Calculated properties

Formula	Space group	Case	Method	Result
tetragonal Ni$_3$ErDyP$_3$O	P4/nmm	-	r²SCAN	bulk modulus K 133 GPa
cubic CuNi$_6$Co	Fm$\bar{3}$m	-	r²SCAN	enthalpy of formation 0.0 eV atom⁻¹
triclinic Zn$_8$N$_8$H$_{16}$ClF$_7$	P1	-	a fit to the RPA's screening (on r2SCAN's bands)	screening wave vector 1.26 Å⁻¹
monoclinic Si$_{13}$As$_9$	C2/m	-	r²SCAN	net spin moment 0.0 μ_B/atom
tetragonal AlSr$_3$O$_4$Cl	P4/ncc	spin polarization neglected	r²SCAN	enthalpy of formation -3.0 eV atom⁻¹
fluorite-type LaH$_2$	Fm$\bar{3}$m	-	r²SCAN	ρ(300 K) for 8 nm × 8 nm wire from r2SCAN 37.2 uOhm cm
inverse perovskite InSc$_3$N	-	(111) surface	r²SCAN	specific surface energy 1.8 J/m2
CaB2C14	Pm	-	r²SCAN	average volume per atom 10 A^3/atom